{"formula": "near-interface Si dangling bond with two C and one N back-bonds at nitrided SiO2 on 4H-SiC(11-20)", "case": "0.6 Å into the 4H-SiC from interface 2, total charge -1, reaction: Si-H + H in a bond of the channel → bare Si + H2", "xc": "HISS + transition-state theory with a kT/h prefactor", "remark": "one path at one site in one model; the bonds that change differ from those named; the same calculation in HSE06 missed its lab check", "lg(kf/s⁻¹), ZPE-corrected, at 125 °C": -8.2, "lg(kf/s⁻¹), ZPE-corrected, at 400 °C": 0.7, "common logarithm of the zero-point-corrected back-reaction rate in s⁻¹ at 125 °C": 4.9, "common logarithm of the zero-point-corrected back-reaction rate in s⁻¹ at 400 °C": 8.4}
{"formula": "the gas-phase addition Ta((CH3)3CN)(N(CH3)2)3 + NH3 → Ta((CH3)3CNH)(N(CH3)2)3(NH2)", "xc": "transition-state theory with Eckart tunneling on PBE0-D3(BJ)//ωB97X-D3(BJ)", "remark": "not checked against measurements; may be far slower at low pressure", "log10 rate constant (cm3 molecule-1 s-1, 100 °C, high-P limit)": -20.3, "log10 rate constant (cm3 molecule-1 s-1, 200 °C, high-P limit)": -19.0, "log10 rate constant (cm3 molecule-1 s-1, 300 °C, high-P limit)": -18.1, "log10 rate constant (cm3 molecule-1 s-1, 400 °C, high-P limit)": -17.3}
{"formula": "pentamolybdenum trisilicide", "sg": "I4/mcm, No. 140", "case": "0.2 at.% excess Si", "xc": "r²SCAN + transition-state theory with r²SCAN vibrations", "remark": "this method missed its lab check on diffusion in compounds; a lower path may exist", "in-plane (basal) diffusion activation energy Q at 300 °C for net transport of entire formula units (not tracer diffusion) [eV]": 5.17, "common logarithm of the basal-plane net-transport diffusivity (not the tracer value) of whole formula units in cm²/s at 100 °C": -70.0, "common logarithm of the basal-plane net-transport diffusivity (not the tracer value) of whole formula units in cm²/s at 300 °C": -46.0, "common logarithm of the basal-plane net-transport diffusivity (not the tracer value) of whole formula units in cm²/s at 400 °C": -39.3, "D0,⟂c(formula unit), net transport, not tracer [cm²/s]": 0.3, "activation volume of the effective mass-transport diffusion coefficient of complete formula units, non-tracer, ⊥ c [atomic volumes]": 0.80}
{"formula": "In-Ga-Zn oxide (amorphous, 3:1:1 metal atomic ratio)", "case": "In atom (bonded to 5 O at 2.03 to 2.56 Å), defect-free, quenched sample 2", "xc": "LAK on r²SCAN geometries", "remark": "such values missed their lab check, which had only other elements; a learned potential made the glass", "nuclear quadrupole interaction constant C_Q(¹¹⁵In) [MHz]": -268}
{"formula": "the gas-phase dissociative ionization e⁻ + allyl → CH2=C=CH2⁺ + H + 2 e⁻", "case": "parent molecule: allyl radical", "xc": "B2GP-PLYP-D3(BJ)//ωB97X-D3(BJ)", "remark": "not checked against measurements", "thermodynamic threshold energy at 0 K [eV]": 11.88}
{"formula": "diamond cubic Si", "sg": "Fd-3m", "case": "C on Si's site next to a vacancy of Si, charge -1, Cs symmetry, local vibrational mode: the 2nd highest of 2", "xc": "r²SCAN", "wave number within the harmonic approximation [cm⁻¹]": 777, "harmonic vibrational frequency (64-site supercell, single k-point) [cm⁻¹]": 747, "harmonic LVM frequency (defect carbon as ¹³C instead of ¹²C) [cm⁻¹]": 753, "wavenumber ν̃ in the harmonic approximation (Si-30 replacing one Si-28 atom 1.87 Å away from the defect's C) [cm⁻¹]": 774}
{"formula": "two H sitting in one O vacancy of amorphous In-Ga-Zn oxide having In:Ga:Zn = 1:1:4", "case": "mean over sites, Fermi level at the conduction band minimum, against ½O2 and ½H2", "xc": "r²SCAN", "remark": "a learned potential made the glass; not checked against measurements", "E^f (q = +2) [eV]": 2.52, "E^f (q = 0) [eV]": 3.74}
{"formula": "the gas-phase dissociative electron attachment e⁻ + ZrCl3(O2CH) → ZrCl3⁻ + O2CH", "xc": "r²SCAN-D4//ωB97X-D3(BJ)", "remark": "not checked against measurements; a ground state's spin is unsure", "thermodynamic threshold energy at 0 K [eV]": 3.72}
{"formula": "AlRe2", "sg": "I4/mmm, No. 139", "case": "0.2 at.% excess Al", "xc": "r²SCAN + transition-state theory with r²SCAN vibrations", "remark": "this method missed its lab check on diffusion in compounds; a lower path may exist", "Ea of Re net-transport diffusivity (not tracer) at 300 °C, ⊥ c [eV]": 3.75, "log10 D of Re (D in cm²/s, net transport, not tracer) at 100 °C, perpendicular to the c axis": -53.9, "log10 D of Re (D in cm²/s, net transport, not tracer) at 300 °C, perpendicular to the c axis": -36.3, "log10 D of Re (D in cm²/s, net transport, not tracer) at 400 °C, perpendicular to the c axis": -31.4, "D0 of Re for net transport (not tracer), ⟂ c [cm²/s]": 0.0005, "ΔV* for Re diffusion ⊥ c (net transport, not tracer) [atomic volumes]": 0.97}
{"formula": "BNi4Y", "sg": "P6/mmm, No. 191", "xc": "r²SCAN", "remark": "not checked against measurements", "area fraction of open FS sheets [%]": 91, "Sh,closed/SFS (area ratio, closed hole pockets to total Fermi surface) [%]": 4, "closed electron pocket share of the Fermi surface area [%]": 4}
{"formula": "amorphous indium zinc oxide (2:1 In:Zn) with one O replaced by N", "case": "at an O site originally bonded to Zn at 2.09 Å, In at 2.15 Å, In at 2.17 Å, In at 2.21 Å", "xc": "HISS", "remark": "a learned potential made the glass; not checked against measurements, and a related check on crystals missed; one site in one model", "V_O filling energy per ½N2 (charge +2 vacant, -1 occupied, εF at the CBM, negative if energy is released) [eV]": -0.12}
{"formula": "gas-phase reaction SiMe2(NMe2)2 + H2O → SiMe(NMe2)2(OH) + CH4", "xc": "transition-state theory on r²SCAN-D4//PBE0-D3(BJ)", "remark": "not checked against measurements; the barrier from the reactants' complex may be much higher", "log10 of the effective first-order rate constant in s⁻¹ for 100 Pa of coreactant at 200 °C": -17.7, "log10 of the effective first-order rate constant in s⁻¹ for 100 Pa of coreactant at 300 °C": -14.3, "log10 of the effective first-order rate constant in s⁻¹ for 100 Pa of coreactant at 400 °C": -11.9}
{"formula": "In-Ga-Zn oxide (amorphous, 3:1:2 metal atomic ratio)", "case": "O atom (bonded to 3 In and 1 Zn; 3.23 Å from the defect) at interstitial H (charge -1; as H on metal; nearest metals Zn at 1.7 Å, In at 1.9 Å, In at 2.8 Å, Zn at 3.0 Å and Zn at 3.2 Å)", "xc": "HSE06 on r²SCAN geometries", "remark": "such values missed their lab check; a learned potential made the glass; usually not the lowest form at this charge; includes a lasting rearrangement of the glass", "C_Q(¹⁷O) [MHz]": 1.39}
{"formula": "the gas-phase reaction Si(CH3)3(NHSi(CH3)3) + Si(OH)(OSiH3)3 → Si(CH3)3(OSi(OSiH3)3) + Si(CH3)3(NH2)", "case": "second reactant: a molecular model of a lone silanol; surface modeled: silica", "xc": "ωB97X-D3(BJ)", "length of the new silicon–oxygen bond in the first reaction product [angstrom]": 1.66, "Mayer bond order (MBO) of the newly formed Si–O bond in the first product": 1.03, "Hirshfeld charge q(Si) at the first product's reaction site [e]": 0.46, "length of the new hydrogen–nitrogen bond in the second reaction product [angstrom]": 1.01, "H–N Mayer bond order in the second product (new bond)": 0.95}
{"formula": "a free-standing (101) film of 8 cation layers cut from polar orthorhombic (Pca21) HfO2", "case": "polar axis c, with 1 × (NH2⁻ added on the positive face and H⁺ added on the negative face) per 36 Å² cell", "xc": "r²SCAN+rVV10", "remark": "not checked against measurements", "effective coordination number (ECoN) of cation layer 1 from the positive polar face": 5.3, "effective coordination number (ECoN) of cation layer 2 from the positive polar face": 6.5, "effective coordination number (ECoN) of cation layer 3 from the positive polar face": 6.8, "effective coordination number (ECoN) of cation layer 4 from the positive polar face": 6.7, "effective coordination number (ECoN) of cation layer 5 from the positive polar face": 6.8, "effective coordination number (ECoN) of cation layer 6 from the positive polar face": 6.8}
{"formula": "amorphous Al2O3 with 7.2 OH per 100 Å² of surface", "case": "reaction O-H* + MoCl5 → O-MoCl4* + HCl at a full inhibitor layer of ethanethiol (bound by EtSH + OH* → C2H5S* + H2O; 4.5 per nm²), 1.11 nm² cell, gas at 10 Pa", "xc": "transition-state theory on optB88-vdW//r²SCAN+rVV10", "remark": "not checked against measurements; an unconfirmed saddle; one patch of a glass that a learned potential made; the slab has a lower form; with estimated vibrations", "log10(r_net / s⁻¹) per site at 250 °C, competing reactions neglected": -12.0, "log10(r_net / s⁻¹) per site at 400 °C, competing reactions neglected": -9.8, "log10(r_net / s⁻¹) per site at 550 °C, competing reactions neglected": -8.5}
{"formula": "In-Ga-Zn oxide (amorphous, 2:2:1 metal atomic ratio)", "case": "O atom (bonded to 4 In; 3.95 Å from the defect) at interstitial H (charge +1; as a hydroxyl; nearest metals Zn at 2.4 Å, In at 2.4 Å, Zn at 2.6 Å, Ga at 2.7 Å and Zn at 2.9 Å)", "xc": "r²SCAN", "remark": "not checked against measurements; a learned potential made the glass; without the cell's charged background, about 0.2 eV higher per unit of positive charge; with the core hole its sign may differ", "initial-state chemical shift of the O 1s binding energy from its mean in the defect-free film [eV]": 0.39, "O 1s binding energy shift without final-state effects, relative to the same atom in the absence of the defect [eV]": 0.10}
{"formula": "Sr/Zr co-substituted wurtzite GaN with cation-site fractions of 4.17% Sr and 4.17% Zr", "case": "stress-free, one quasi-random Ga44Sr2Zr2N48 cell", "xc": "r²SCAN", "remark": "the same calculation in HSE06 missed its lab check", "theoretical band gap Eg (counting any defect levels) [eV]": 1.98}
{"formula": "clean Si-Co-Si trilayer-terminated CoSi2(111)", "case": "Cl atom (bonded to Si and Co of the surface) of reacted SiHCl3 (split into Cl2Si (on Co and Si), H (on Si) and Cl (on Co and Si)), coverage 0.91 per nm²", "xc": "r²SCAN ΔSCF on r²SCAN+rVV10 geometries", "remark": "its lab check passed, but had no case like this; other products may be lower", "Cl 2p3/2 core-level binding energy (CLBE, Fermi-level reference, aligned to one measured peak) [eV]": 198.79}
{"formula": "gaseous IrO2I2", "case": "name: diiododioxoiridium", "xc": "ωB97M-V//ωB97X-D3(BJ)", "GS spin multiplicity": 2}
{"formula": "an extra Li atom in amorphous Si2N2O", "case": "charge +1, mean over cells", "xc": "HSE06 on r²SCAN geometries", "remark": "not checked against measurements; a learned potential made the glass; may be too low, as a lower state was found; the guest binds to a flaw of the glass in some cells", "Em (10 Å, from lowest-energy site) [eV]": 1.32}
{"formula": "amorphous SiBCN with 8% H (modelled as Si28B24N54C8H10)", "case": "reaction Si-C + HBr → Si-Br + H-C of one molecule with one Si-C bond, lowest found in a search over such bonds", "xc": "PBE0-D3(BJ) on r²SCAN+rVV10 geometries", "remark": "barely checked against measurements; the glass is a bond-switching model; this glass's gap and easiest reactions may be those of defects; probably about 0.2 eV too low, to judge by coupled cluster on molecules; the molecule may have easier ways to react", "relative TS energy ΔETS (w.r.t. the gas-phase reactant and guest-free glass) [eV]": 0.95}
{"formula": "zinc-blende GaAs", "sg": "F-43m", "case": "N migration by the vacancy mechanism, path: the lowest for long-range travel, on As's site, paired with a vacancy of As, charge +1", "xc": "HSE", "remark": "a rival form or path lies close; the same calculation in r2SCAN missed its lab check", "minimum eigenvalue of ΔPij = Pij(saddle) − ⟨Pij(ground state)⟩, averaged over orientations, P being the elastic dipole tensor (positive for expansion) [eV]": -3.5, "ΔP2 (ΔP1 ≤ ΔP2 ≤ ΔP3), principal values of the saddle-point elastic dipole minus the orientation-averaged ground-state dipole, positive = expansive [eV]": 3.3, "largest eigenvalue of ΔPij = Pij(saddle) − ⟨Pij(ground state)⟩ averaged over orientations (positive for lattice expansion) [eV]": 12.8}
{"formula": "*HCN → *CH + *N over Co(0001)", "xc": "harmonic transition-state theory on rev-vdW-DF2", "remark": "this method missed its lab check on barriers", "log10 of the forward rate coefficient in s⁻¹ at 200 °C": 0.3, "log10 of the forward rate coefficient in s⁻¹ at 300 °C": 2.5, "log10 of the forward rate coefficient in s⁻¹ at 400 °C": 4.1, "log10(k_rev/s⁻¹) at 300 °C, per site at unit coverages": 2.2, "log10 γ at 300 °C, γ = reaction probability per gas-surface collision": 0.0}
{"formula": "Si-Ge oxidation reaction of SiF3-GeH3 (a molecular model of SiGe) with aqueous peroxyacetic acid", "case": "3 further explicit waters, etchant at 1 mol/L, multistep oxidation", "xc": "r²SCAN-D4/SMD//B3LYP-D4", "remark": "this method missed its lab check; the change with temperature is unreliable; ωB97M-V's barriers for Ge and SiGe are far above those from measured etch rates", "lg(k/s⁻¹) per bond from Eyring theory at 80 °C and c(etchant) = 1 mol/L": 7.4}
{"formula": "polar orthorhombic (Pca21) Hf0.5Zr0.5O2 with Si on 6.25% of the cation sites", "case": "clamped to the polar phase's (001) plane at -1% biaxial strain, in its own lowest orientation, one quasi-random Hf15Zr15Si2O64 cell", "xc": "r²SCAN+rVV10", "remark": "not checked against measurements; the monoclinic phase is strongly distorted", "total energy referenced to the monoclinic film [meV per formula unit]": 20.7}
{"formula": "Q³ α-cristobalite SiO2(101) surface (4.9 SiOH nm⁻²)", "case": "band of the antisymmetric deformation of CH3 bonded to C (mixed with the antisymmetric deformation of CH3 bonded to O; 2 modes per cell) at the reacting site after the step O-H* + Si(nPr)(OMe)3 → O-Si(nPr)(OMe)2* + MeOH, 1.6 nm² cell", "xc": "GGA-PBEsol", "remark": "not checked against measurements; the product may have lower forms", "per-cell infrared absorption intensity for light polarized normal to the surface [km/mol]": 11}
{"formula": "low-density amorphous InGaZnO4 (5.24 g/cm³)", "case": "O atom (bonded to 2 In and 1 Zn; 3.53 Å from the defect) at an O vacancy holding one H (charge -1; as H on metal; the missing O was bonded to 1 In, 1 Ga and 1 Zn; nearest metals Zn at 1.6 Å, Ga at 2.1 Å, In at 2.7 Å, In at 3.6 Å and In at 3.7 Å)", "xc": "r²SCAN", "remark": "such values missed their lab check; a learned potential made the glass; metals trap two of the electrons, and in HSE06 such forms are almost never as stable as charge +1; includes a lasting rearrangement of the glass", "C_Q(¹⁷O) [MHz]": 4.66, "EFG asymmetry parameter η": 0.88}
{"formula": "C16 copper dialuminide", "case": "W_{Al}", "xc": "GGA-PBEsol", "remark": "not checked against measurements", "trace of the relaxation volume tensor [Å³]": -3.5, "slope of the defect formation energy versus biaxial strain in the (001) plane (tensile positive) [meV/%]": 2, "strain derivative of the defect formation energy under uniaxial tension along [100] [meV/%]": 1}
{"formula": "bare Cu(111)", "case": "reaction Hf(NMe2)4 → C8H23HfN4* + H* (by C-H scission; Hf(NMe2)4 = tetrakis(dimethylamido)hafnium) at a full inhibitor layer of butylphosphonic acid (bound by BuPO3H2 → PC4H10O3* + ½ H2; 5.4 per nm²), less one molecule per cell,, 1.48 nm² cell, gas at 10 Pa", "xc": "transition-state theory on rev-vdW-DF2//r²SCAN+rVV10", "remark": "not checked against measurements; a surface atom is drawn up, over an unknown barrier; from a constrained structure, not a true saddle; the final products' energy is unknown; the inhibitors move aside, over an unknown barrier; the reference layer relaxed to a lower form; with estimated vibrations", "log10(r_net / s⁻¹) per site at 150 °C, competing reactions neglected": -38.7, "log10(r_net / s⁻¹) per site at 250 °C, competing reactions neglected": -32.3, "log10(r_net / s⁻¹) per site at 350 °C, competing reactions neglected": -28.0}
{"formula": "hydrogenated amorphous silicon carbonitride (SiCN:H) with 39% H (modelled as Si36N22C28H54)", "case": "reaction Si-H + HF → Si-F + H2 of one molecule with one Si-H bond, at one 1.5 Å bond picked for a low product, with the attacked Si bonded to 1 H, 2 N and 1 C, and the leaving H to 1 Si", "xc": "PBE0-D3(BJ) on r²SCAN+rVV10 geometries", "remark": "the same calculation in r2SCAN+rVV10 missed its lab check on reaction energies; the glass is a bond-switching model", "net reaction energy (zero at infinitely separated molecule and glass, byproduct evolved as free gas, exothermic negative) [eV]": -1.41}
{"formula": "the reaction Al(N(CH3)2)3* + TiBr4* → Al(N(CH3)2)3Br* + TiBr3* on Al-terminated Al3Ti(110)", "xc": "optB88-vdW//rev-vdW-DF2", "remark": "the same calculation in rev-vdW-DF2 missed its lab check; the program warned about an electronic state", "reaction barrier referenced to the separately adsorbed reactants [eV]": 1.03}